{"compound": "third TS of aqueous Si–N bond scission by NH3 in Si(NHSiH3)2F-NHSiH3 (a molecular model of silicon nitride)", "system": "3 further explicit waters, etchant at 1 mol/L, associative path; at this point: Si-N forms", "method": "B3LYP-D4/C-PCM", "Si-N bond distance (bond to the leaving group) [Å]": 1.995, "imaginary frequency (absolute value) [cm⁻¹]": 88, "Si···N distance for the bond being formed [Å]": 2.817, "angle θ between the incipient bond and the bond to the leaving group (LG) [degrees]": 79}
{"compound": "first transition structure in the reaction where H3PO4 cleaves the Si–N bond of Si(NH2)F2–N(SiH3)2 (a molecular model of silicon nitride) in water", "system": "3 further explicit waters, etchant at 1 mol/L, associative path; at this point: Si-O forms and H transfer", "method": "B3LYP-D4/C-PCM", "Si-N bond distance (bond to the leaving group) [Å]": 1.718, "imaginary frequency (absolute value) [cm⁻¹]": 71, "Si···O distance for the bond being formed [Å]": 2.206, "angle θ between the incipient bond and the bond to the leaving group (LG) [degrees]": 85}
{"compound": "second transition state in the aqueous cleavage of the Si-N bond of Si(NH2)3-NH2 (a cluster model of silicon nitride) by acid hydrolysis with H3O⁺", "system": "3 further explicit waters, etchant at 1 mol/L, associative path; at this point: 3 H transfers", "method": "B3LYP-D4/C-PCM", "Si-N bond distance (bond to the leaving group) [Å]": 2.042, "imaginary frequency (absolute value) [cm⁻¹]": 232}
{"compound": "fourth transition state in the aqueous cleavage of the Si-N bond of Si(NHSiH3)(NH2)2-NHSiH3 (a cluster model of silicon nitride) by water (helped by H3PO4)", "system": "3 further explicit waters, etchant at 1 mol/L, associative path; at this point: H transfer", "method": "B3LYP-D4/C-PCM", "Si-N bond distance (bond to the leaving group) [Å]": 1.803, "imaginary frequency (absolute value) [cm⁻¹]": 931}
{"compound": "the fourth transition state in the aqueous cleavage of the Si-N bond of Si(NH2)(OH)2-NH2 (a cluster model of silicon nitride) by water", "system": "3 further explicit waters, in pure water, associative path; at this point: Si-N breaks", "method": "B3LYP-D4/C-PCM", "Si-N bond distance (bond to the leaving group) [Å]": 2.511, "imaginary frequency (absolute value) [cm⁻¹]": 148}
{"compound": "the second transition state in the aqueous cleavage of the Si-N bond of Si(CH3)(NH2)2-NHSiH3 (a cluster model of SiCN) by HF", "system": "3 further explicit waters, etchant at 1 mol/L, associative path; at this point: 2 H transfers", "method": "B3LYP-D4/C-PCM", "Si-N bond distance (bond to the leaving group) [Å]": 1.751, "imaginary frequency (absolute value) [cm⁻¹]": 591}
{"compound": "second transition state in the aqueous cleavage of the Si-N bond of Si(NHSiH3)(OSiH3)(OH)-NHSiH3 (a cluster model of silicon oxynitride) by water (helped by H3PO4)", "system": "3 further explicit waters, etchant at 1 mol/L, associative path; at this point: H transfer", "method": "B3LYP-D4/C-PCM", "Si-N bond distance (bond to the leaving group) [Å]": 2.068, "imaginary frequency (absolute value) [cm⁻¹]": 424}
{"compound": "intermediate in the aqueous cleavage of the Si-N bond of Si(OH)2-NH in the ring Si(OH)2NH(SiH2NH) (a cluster model of silicon nitride) by H3PO4", "system": "3 further explicit waters, etchant at 1 mol/L, associative path; at this point: adduct", "method": "B3LYP-D4/C-PCM", "Si-N bond distance (bond to the leaving group) [Å]": 2.077}
{"compound": "the fifth intermediate in the aqueous cleavage of the Si-N bond of Si(NH2)3-NHSiH3 (a cluster model of silicon nitride) by water (helped by NH4⁺)", "system": "3 further explicit waters, etchant at 1 mol/L, associative path; at this point: adduct", "method": "B3LYP-D4/C-PCM", "Si-N bond distance (bond to the leaving group) [Å]": 2.030, "Si-O bond length (entering group) [Å]": 1.617, "new bond–leaving group bond angle [degrees]": 90}
{"compound": "first transition state in the aqueous cleavage of the Si-N bond of Si(NH2)3-N(SiH3)2 (a cluster model of silicon nitride) by HF2⁻ with NH4⁺", "system": "3 further explicit waters, etchant at 1 mol/L, its parts already together, associative path; at this point: Si-F forms", "method": "B3LYP-D4/C-PCM", "Si-N bond distance (bond to the leaving group) [Å]": 1.725, "imaginary frequency (absolute value) [cm⁻¹]": 94, "Si···F distance for the bond being formed [Å]": 2.420, "angle θ between the incipient bond and the bond to the leaving group (LG) [degrees]": 78}
{"compound": "the second intermediate in the aqueous cleavage of the Si-N bond of Si(OH)2-NH in the ring Si(OH)2NH(SiH2NH)3 (a cluster model of silicon nitride) by HF2⁻", "system": "3 further explicit waters, etchant at 1 mol/L, associative path; at this point: adduct", "method": "B3LYP-D4/C-PCM", "Si-N bond distance (bond to the leaving group) [Å]": 1.717, "Si-F bond length (entering group) [Å]": 1.739, "new bond–leaving group bond angle [degrees]": 92}
{"compound": "gas-phase reactant complex for MoO2Br2 + Si(NH2)4 → MoO(OSi(NH2)3)(NH2)Br2", "system": "singlet; second reactant: a molecular model of an amino group; surface modeled: silicon nitride", "method": "ωB97X-D3(BJ)", "d(Si–N) for the bond broken by the reaction [Å]": 1.77, "MBO of the Si–N bond that breaks in the reaction": 1.00, "Mo–N distance (bond formed in the reaction) [Å]": 2.39, "MBO(Mo–N) for the bond formed during the reaction": 0.34, "Si–O distance (bond formed in the reaction) [Å]": 4.32, "MBO(Si–O) for the bond formed during the reaction": 0.00}
{"compound": "gaseous Si(NMe2)", "system": "name: (dimethylamido)silicon", "method": "ωB97X-D3(BJ)", "internuclear separation R(Si–N) [Å]": 1.705}
{"compound": "first transition state in the aqueous cleavage of the Si-N bond of Si(NHSiH3)3-NH2 (a cluster model of silicon nitride) by H3PO4 with H3O⁺", "system": "3 further explicit waters, etchant at 1 mol/L, its parts already together, associative path; at this point: Si-O forms", "method": "B3LYP-D4/C-PCM", "Si-N bond distance (bond to the leaving group) [Å]": 1.904, "imaginary frequency (absolute value) [cm⁻¹]": 71, "Si···O distance for the bond being formed [Å]": 2.380, "angle θ between the incipient bond and the bond to the leaving group (LG) [degrees]": 173}
{"compound": "the fifth transition state in the aqueous cleavage of the Si-N bond of Si(NH2)F2-N(SiH3)2 (a cluster model of silicon nitride) by OH⁻", "system": "3 further explicit waters, etchant at 1 mol/L, associative path; at this point: Si-N breaks", "method": "B3LYP-D4/C-PCM", "Si-N bond distance (bond to the leaving group) [Å]": 2.490, "imaginary frequency (absolute value) [cm⁻¹]": 104}
{"compound": "third intermediate in the aqueous cleavage of the Si-N bond of Si(NH2)2(OH)-NHSiH3 (a cluster model of silicon nitride) by HF with HCl", "system": "3 further explicit waters, etchant at 1 mol/L, its parts already together, associative path; at this point: adduct", "method": "B3LYP-D4/C-PCM", "Si-N bond distance (bond to the leaving group) [Å]": 1.813, "Si-F bond length (entering group) [Å]": 1.728, "new bond–leaving group bond angle [degrees]": 177}
{"compound": "first intermediate in the aqueous cleavage of the Si-N bond of SiF-NH at a corner of the cage Si4(NH)6, whose other corners bear H (a cluster model of silicon nitride) by H3PO4", "system": "3 further explicit waters, etchant at 1 mol/L, associative path; at this point: adduct", "method": "B3LYP-D4/C-PCM", "Si-N bond distance (bond to the leaving group) [Å]": 1.731, "Si-O bond length (entering group) [Å]": 1.787, "new bond–leaving group bond angle [degrees]": 95}
{"compound": "fourth intermediate in the aqueous cleavage of the Si-N bond of Si(NH2)2F-NHSiH3 (a cluster model of silicon nitride) by acid hydrolysis with H3O⁺", "system": "3 further explicit waters, etchant at 1 mol/L, associative path; at this point: adduct", "method": "B3LYP-D4/C-PCM", "Si-N bond distance (bond to the leaving group) [Å]": 1.766}
{"compound": "first transition state in the aqueous cleavage of the Si-N bond of Si(OH)3-N(SiH3)2 (a cluster model of silicon nitride) by HF with H3O⁺", "system": "3 further explicit waters, etchant at 1 mol/L, its parts already together, associative path; at this point: Si-F forms and 2 H transfers", "method": "B3LYP-D4/C-PCM", "Si-N bond distance (bond to the leaving group) [Å]": 1.863, "imaginary frequency (absolute value) [cm⁻¹]": 194, "Si···F distance for the bond being formed [Å]": 2.333, "angle θ between the incipient bond and the bond to the leaving group (LG) [degrees]": 173}
{"compound": "seventh intermediate in the aqueous cleavage of the Si-N bond of Si(NH2)3-NHSi(OH)3 (a cluster model of silicon nitride) by HF with H3O⁺", "system": "3 further explicit waters, etchant at 1 mol/L, its parts already together, associative path; at this point: adduct", "method": "B3LYP-D4/C-PCM", "Si-N bond distance (bond to the leaving group) [Å]": 2.005}
{"compound": "the first transition state in the aqueous cleavage of the Si-N bond of SiCl(OH)2-NHSiH3 (a cluster model of nitride with leftover Cl) by water", "system": "3 further explicit waters, in pure water, associative path; at this point: Si-O forms", "method": "B3LYP-D4/C-PCM", "Si-N bond distance (bond to the leaving group) [Å]": 1.704, "imaginary frequency (absolute value) [cm⁻¹]": 141, "Si···O distance for the bond being formed [Å]": 2.338, "angle θ between the incipient bond and the bond to the leaving group (LG) [degrees]": 80}
{"compound": "third intermediate in the aqueous cleavage of the Si-N bond of Si(NH2)2(OH)-NHSiH3 (a cluster model of silicon nitride) by water (helped by NH3)", "system": "3 further explicit waters, etchant at 1 mol/L, associative path; at this point: adduct", "method": "B3LYP-D4/C-PCM", "Si-N bond distance (bond to the leaving group) [Å]": 2.016}
{"compound": "the gas-phase reaction Si(CH3)3(NHSi(CH3)3) + cyclo[CH2SiH2CH2SiH2] → Si(CH3)3(CH2SiH2CH2SiH2NHSi(CH3)3)", "system": "second reactant: a molecular model of a carbosilane ring of two Si; surface modeled: a low-k organosilicate", "method": "ωB97X-D3(BJ)", "r(Si···N) in the product (cleaved bond) [Å]": 4.41, "Mayer bond index for the cleaved Si-N bond in the product": 0.00}
{"compound": "third transition state in the aqueous cleavage of the Si-N bond of Si(OSiH3)2(OH)-NHSiH3 (a cluster model of silicon oxynitride) by HF", "system": "3 further explicit waters, etchant at 1 mol/L, associative path; at this point: Si-N breaks", "method": "B3LYP-D4/C-PCM", "Si-N bond distance (bond to the leaving group) [Å]": 2.539, "imaginary frequency (absolute value) [cm⁻¹]": 124}